Simulation summary

| Compound | Space group | Method | Long-wavelength index of refraction | ion-clamped dielectric constant | RI at 589 nm | Static electronic birefringence | Birefringence at a wavelength of 589 nm | V-number |
|---|---|---|---|---|---|---|---|---|
| CaCuGe2O6 | C2/c | r²SCAN shifted to the HSE06 gap | 1.73 | 3.00 | 1.76 | 0.048 | 0.052 | 37 |